- indium(III) phosphide (F-43m), 90-degree Shockley partial, Burgers vector 1/6⟨112⟩, line along ⟨110⟩, glide plane (111), core structure: glide set, with the single-period reconstruction, dipole array with cores 20 Å apart: r2SCAN meta-GGA (remark: not checked against measurements) lower end of the bond-angle range at the P core 97 degrees, widest bond angle at the phosphorus core 133 degrees, minimum Voronoi atomic volume deviation from the bulk value in the P dislocation core -6.5 %, max. ΔV/V_bulk of the atomic Voronoi cells at the P core 4.7 %
- aluminium phosphide (F-43m), interstitial-type Frank partial dislocation, b = 1/3⟨111⟩, line direction ⟨110⟩, stacking fault on (111), lowest-energy core structure found, dislocation dipole array with core separation 19 Å: r2SCAN meta-GGA (remark: not checked against measurements) lower end of the bond-angle range at the Al core 83 degrees, widest bond angle at the aluminum core 138 degrees, minimum Voronoi atomic volume deviation from the bulk value in the Al dislocation core -10.0 %, max. ΔV/V_bulk of the atomic Voronoi cells at the Al core 11.3 %
- aluminium antimonide (F-43m), 90-degree Shockley partial, Burgers vector 1/6⟨112⟩, line along ⟨110⟩, glide plane (111), core structure: glide set, with the single-period reconstruction, dipole array with cores 21 Å apart: r2SCAN meta-GGA (remark: not checked against measurements; the cell has little or no gap, so it may not be converged) lower end of the bond-angle range at the Sb core 87 degrees, widest bond angle at the antimony core 141 degrees
- BP (F-43m), 90° Shockley partial, Burgers vector 1/6⟨112⟩, line along ⟨110⟩, glide plane (111), core structure: glide set, with the single-period reconstruction, dipole array with cores 16 Å apart: r2SCAN meta-GGA (remark: not checked against measurements; the cell has little or no gap, so it may not be converged) lower end of the bond-angle range at the B core 97 degrees, widest bond angle at the boron core 134 degrees
- gallium(III) arsenide (F-43m), perfect dislocation with an angle of 60° between Burgers vector and line direction, Burgers vector 1/2⟨110⟩, line along ⟨110⟩, glide plane (111), core structure: Ga core: glide set, with a 5/7 ring and a single period; As core: glide set, with a 5/7 ring and its core atoms paired along the line, dipole array with cores 20 Å apart: r2SCAN meta-GGA (remark: not checked against measurements) lower end of the bond-angle range at the Ga core 93 degrees, widest bond angle at the gallium core 143 degrees, minimum Voronoi atomic volume deviation from the bulk value in the Ga dislocation core -6.5 %, max. ΔV/V_bulk of the atomic Voronoi cells at the Ga core 16.6 %
- boron monoarsenide (F-43m), 90-degree Shockley partial, Burgers vector 1/6⟨112⟩, line along ⟨110⟩, glide plane (111), core structure: glide set, with the single-period reconstruction, dipole array with cores 16 Å apart: r2SCAN meta-GGA (remark: not checked against measurements; the cell has little or no gap, so it may not be converged) lower end of the bond-angle range at the As core 84 degrees, widest bond angle at the arsenic core 143 degrees
- indium(III) arsenide (F-43m), interstitial-type Frank partial dislocation, b = 1/3⟨111⟩, line direction ⟨110⟩, stacking fault on (111), lowest-energy core structure found, dislocation dipole array with core separation 22 Å: r2SCAN meta-GGA (remark: not checked against measurements; the cell has little or no gap, so it may not be converged) lower end of the bond-angle range at the As core 75 degrees, widest bond angle at the arsenic core 144 degrees
- boron nitride (F-43m), interstitial-type Frank partial dislocation, b = 1/3⟨111⟩, line direction ⟨110⟩, stacking fault on (111), lowest-energy core structure found, dislocation dipole array with core separation 12 Å: r2SCAN meta-GGA (remark: not checked against measurements; the cell has little or no gap, so it may not be converged) lower end of the bond-angle range at the N core 89 degrees, widest bond angle at the nitrogen core 139 degrees